DFT results

Mg2MoPd9 (P4/mmm)
functional: DFT (r2SCAN)
average DOS within approximately ±0.4 eV of the Fermi level: 0.727 states/eV per atom

Rh2Al5 (P63/mmc), germanium on the aluminum site (next to 6 Al and 6 Rh), 1/20 substitution
functional: SCAN
average DOS within approximately ±0.4 eV of the Fermi level: 0.218 states/eV per atom

W2RuCuAl4 (Pmm2)
functional: DFT (PBEsol)
average DOS within approximately ±0.4 eV of the Fermi level: 0.533 states/eV per atom

Sc3GaO (P63/mmc)
functional: OFR2
average DOS within approximately ±0.4 eV of the Fermi level: 0.793 states/eV per atom

MnFe (P-6m2)
functional: AM05
average DOS within approximately ±0.4 eV of the Fermi level: 1.186 states/eV per atom

Rh7Ni (Fm-3m), neutral Ni vacancy, 32-atom cell
functional: DFT (PBEsol)
average DOS within approximately ±0.4 eV of the Fermi level: 1.419 states/eV per atom
spin polarization around the Fermi energy: -3.50 %
net spin magnetisation per cell: 7.086 μ_B
max. atomic spin moment ms: 0.865 μ_B

La6P5S (C2/m), neutral phosphorus-site vacancy (site 3 of 3), 36-atom supercell
functional: r²SCAN+SOC
average DOS within approximately ±0.4 eV of the Fermi level: 0.330 states/eV per atom

HfNb3V2N6 (P3m1), titanium on the hafnium site, 1/4 substitution
functional: DFT (PBEsol)
average DOS within approximately ±0.4 eV of the Fermi level: 0.348 states/eV per atom